Computed values

Formula & Symmetry & Case & Functional & Lowest optical phonon at the zone centre (negative if imaginary) [cm⁻¹] \\
\hline
Mg2STe & P3m1 & +1.5% biaxial strain in the (0001) plane & DFT-r2SCAN & 69.17 \\